DFT results

HSE06 run on CaNi3B in P4mm finished: calculated band gap = 0.0 eV
PBEsol run on YSc2GaN4 in Cmmm, orthorhombic, -1.6% (001) biaxial strain finished: calculated band gap = 0.3 eV
HSE06 run on AlGaN2 in P-4m2, tetragonal, 3/3 superlattice finished: calculated band gap = 3.9 eV
HSE06+D3(BJ) run on Eu4AgAs in Cmmm, orthorhombic finished: calculated band gap = 0.0 eV